Computed values

Compound & Symmetry & System & Method & Remark & Result \\
\hline
Cu2InSe2S & Cc & neutral S-on-Se antisite (next to 2 Cu and 2 In), 36-atom cell & r²SCAN+D3(BJ) & - & N(E) within ~0.4 eV of E$_{F}$ 0.471 states/eV per atom \\
GdFe$_{2}$ & Fd$\bar{3}$m & - & LDA+U+SOC & - & N(E) within ~0.4 eV of E$_{F}$ 1.240 states/eV per atom; highest spin magnetic moment among all atomic sites 6.766 μ_B; maximum absolute site-resolved orbital moment m$_{orb}$ 0.038 μ_B \\
HfZr$_{5}$Al$_{6}$ & Imm2 & close pair & MACE-MPA-0 (machine-learned potential) & - & defect–defect interaction energy (negative if attractive) -0.011 eV \\
Ti$_{5}$Co$_{3}$Al$_{2}$ (101) surface & P4/mmm & 11.3 Å film & DFT-PBEsol & doubtful: two programs disagree under PBEsol & magnetic moment 0.12 μ_B/atom \\
CaZnIn$_{4}$ & Cmcm & - & DFT (LDA) & doubtful & N(E) within ~0.4 eV of E$_{F}$ 0.366 states/eV per atom \\
Ag$_{2}$AlBO$_{4}$ (100) surface & I$\bar{4}$ & 12.0 Å film & hybrid DFT (HSE06) & - & computed band gap 2.32 eV \\
SrGe$_{2}$O$_{5}$ & P$\bar{1}$ & - & DSH & - & median photon energy hν for optical transitions 13.39 eV \\
MgCd3Zn2Te6 & Cm & - & MACE-MPA-0 (machine-learned potential) & - & cell volume per atom 34.1 A^3/atom \\